{"formula": "ScAuPd", "sg": "P4/mmm", "xc": "PET-OMAD-S (machine-learned potential)", "shear modulus (Hill average) [GPa]": 36.42, "Young's modulus (Hill average) [GPa]": 99.98, "elastic constant C11 [GPa]": 143.7, "elastic constant C12 [GPa]": 130.3, "elastic constant C13 [GPa]": 104.5, "elastic constant C33 [GPa]": 219.4}
{"formula": "BaSrTe2", "sg": "P4/mmm", "xc": "PBEsol", "shear modulus (Hill average) [GPa]": 19.41, "Young's modulus (Hill average) [GPa]": 48.86, "elastic constant C11 [GPa]": 58.27, "elastic constant C12 [GPa]": 33.35, "elastic constant C13 [GPa]": 9.52}
{"formula": "CrRuP", "sg": "#62", "xc": "SevenNet-l3i5 (machine-learned potential)", "shear modulus (Hill average) [GPa]": 48.62, "Young's modulus (Hill average) [GPa]": 132.3, "Poisson's ratio (Hill average)": 0.360, "longitudinal speed of sound in a polycrystal [km/s]": 5.357, "transverse speed of sound in a polycrystal [km/s]": 2.502, "elastic Debye temperature [K]": 355.6}
{"formula": "Ti2Co2Ag", "sg": "P4/mbm", "xc": "PET-OMat-S (machine-learned potential)", "shear modulus (Hill average) [GPa]": 56.60, "Young's modulus (Hill average) [GPa]": 150.2, "elastic constant C11 [GPa]": 217.3, "elastic constant C12 [GPa]": 124.7, "elastic constant C13 [GPa]": 94.01, "elastic constant C33 [GPa]": 244.7}